First-principles data

We ran MACE-MPA-0 (machine-learned potential) on HfWO₄ (Pc) and found that its atomic volume is 11.7 Å³ per atom.